H_i near the SiO2/Si0.5Ge0.5(001) interface, Si0.5Ge0.5 coherently strained to Si (depth of 1.8 Å in amorphous SiO2 from interface 1, 1 Si neighbor(s) in charge state +1, 1 Si neighbor(s) in charge state -1) was studied in r2SCAN (remark: one site in one model; the same calculation in HSE06 missed its lab check), where its transition level above valence band of Si0.5Ge0.5 (0/-1) equals 0.12 eV.
a Si vacancy near the interface of pseudomorphic Si0.5Ge0.5 on Si(001) (0.7 Å into the Si0.5Ge0.5 from interface 1, at a site bonded to 2 Ge + 2 Si) was studied in TASK (remark: one site in one model; the same calculation in HSE06 missed its lab check), where its transition level above valence band of Si0.5Ge0.5 (0/-1) equals 0.13 eV and its transition level above valence band of Si0.5Ge0.5 (-1/-2) equals 0.43 eV.
a Si₂Ge≡Si• centre near the HfO2/SiO2/Si0.5Ge0.5(001) interface, Si0.5Ge0.5 pseudomorphically strained to Si (0.6 Å into the Si0.5Ge0.5 from interface 4, lower (001) face of Si0.5Ge0.5 against SiO2) was studied in TASK (remark: one site in one model; the same calculation in HSE06 failed its lab check on Si and SiC), where its transition level above valence band of Si0.5Ge0.5 (0/-1) equals 0.22 eV.